DD-PBE0 on HSE06 geometries predicts that Mo on Ti's site in rutile TiO2 in P42/mnm (charge -1, spin 3/2, about D2h symmetry, nucleus: Ti with 6 O at 1.92 to 2.00 Å, 3.56 Å from the atom with the most spin, mean of 4 alike) (remark: hardly checked against measurements for such a metal; the orbital term is left out, and may be large) has an axial ⁴⁷Ti hyperfine coupling b (A∥ = a + 2b) of -0.28 MHz.
r²SCAN on HSE06 geometries predicts that a Ti–C defect pair (Ti_Si–Cᵢ) in 4H-carborundum (4H polytype, charge +1, spin 1/2, on the quasi-cubic site of Si, about Cs symmetry, nucleus: Ti with 6 C at 1.98 to 2.59 Å, part of the defect, 2.31 Å from the atom with the most spin) (remark: transition-metal guests' couplings missed their lab check; this charge is never the stable one; the orbital term is left out, and may be large; in a test radical the isotropic part was over 25% off the all-electron value) has an axial ⁴⁷Ti hyperfine coupling b (A∥ = a + 2b) of 4.10 MHz.